First-principles data

r2SCAN+rVV10 run on Si₀.₂₅Ge₀.₇₅(001)-(2×1) with H background coverage around the reaction site, fully strained to Si (−3.0%), reaction Ge2H6(g) → GeH3* + GeH3* (dissociative adsorption) at the two atoms of one dimer (bare Si and bare Si), surface supercell of 2.36 nm² (remark: one random arrangement of the alloy) finished: distance between Ge and Si at the transition state, the shorter of two bonds the reaction forms = 2.76 Å, TS bond distance Ge-Si, longer of the two bonds formed in the reaction = 3.32 Å, TS bond length of the Ge–Ge bond that is cleaved = 2.62 Å, lower-bound estimate of the transition structure's imaginary frequency = 108 cm-1